Calculated properties

## krypton (Kr) (space group Fm-3m)
HISS results
calculated smallest direct gap: 9.284 eV
median energy of optical transitions: 14.84 eV
expt.: Kr (solid, Fm-3m): band gap 11.6 eV (single crystal)

## Mo1 Te6 V2 (space group P-6m2)
HSE results
maximum local spin moment: 1.459 μ_B

## In3 Ni4 Sb1 Sn2 (space group P3m1)
PET-OMat-S (machine-learned potential) results
V/N: 19.2 A^3/atom

## Sc2Ru3Co (space group R-3m), +1% uniaxial strain along [0001]
r²SCAN results
near-Fermi-level density of states (DOS, window half-width ≈ 0.2 eV): 0.701 states/eV per atom
spin polarisation near the Fermi level: -25.05 %
maximum local spin moment: 1.466 μ_B
μ_orb of the most magnetic element: 0.085 μ_B
strain energy: 1.096 meV per atom
applied uniaxial stress (σ > 0 for tension): 2.340 GPa